DFT results

Ca$_{3}$InNi$_{3}$ in Cmcm, No. 63 by r2SCAN meta-GGA → ε$_{2}$ at 0.5 eV excluding the intraband (Drude) term 71, ε$_{2}$ at 0.75 eV excluding the intraband (Drude) term 40, ε$_{2}$ at 1 eV excluding the intraband (Drude) term 25, ε$_{2}$ at 1.25 eV excluding the intraband (Drude) term 22, ε$_{2}$ at 1.5 eV excluding the intraband (Drude) term 20, ε$_{2}$ at 2 eV excluding the intraband (Drude) term 14
AsFe$_{3}$N in I4/mcm, No. 140 by r2SCAN meta-GGA → plasma energy ħω_p 2.13 eV, √⟨v_F²⟩ 2.08 ×10⁵ m/s, bulk resistivity × electron mean free path 24.7 ×10⁻¹⁶ Ω m², smallest intraband plasma frequency 1.33 eV, ħω_p (max) 2.43 eV, ρλ product along the best axis 20.0 ×10⁻¹⁶ Ω m²
C32H32N2O4Zn in C2 by r²SCAN+rVV10 → number of 2p electrons per nitrogen atom in filled states 3.6, occupied N 2p band center relative to the valence band maximum -5.02 eV, number of 1s electrons per hydrogen atom in filled states 0.7, occupied H 1s band center relative to the valence band maximum -6.06 eV, number of 3d electrons per zinc atom in filled states 9.9, occupied Zn 3d band center relative to the valence band maximum -5.37 eV
ScRh4Zn3 in R-3m by r2SCAN meta-GGA → B$_{0}$ 181 GPa
BaS$_{5}$Y$_{2}$Zn in I4/mcm, No. 140 by r2SCAN meta-GGA → average volume of barium atoms by Bader partitioning 25.5 Å^3, average volume of yttrium atoms by Bader partitioning 14.4 Å^3, average volume of zinc atoms by Bader partitioning 12.2 Å^3, average volume of sulfur atoms by Bader partitioning 26.8 Å^3
AcZr2F11 in Ibam by r2SCAN meta-GGA → average net Bader charge per Ac atom 2.56 e, average net Bader charge per Zr atom 2.92 e, average net Bader charge per F atom -0.76 e
C$_{18}$H$_{12}$F$_{2}$O$_{6}$ in P2$_{1}$/c, No. 14 by r²SCAN+rVV10 → ΔE$_{f}$ -0.34 eV atom⁻¹
AgIn$_{8}$La$_{2}$ in P4/mmm, No. 123 by r2SCAN meta-GGA → ε$_{2}$ at 3 eV excluding the intraband (Drude) term 9.0, ε$_{2}$ at 5 eV excluding the intraband (Drude) term 5.9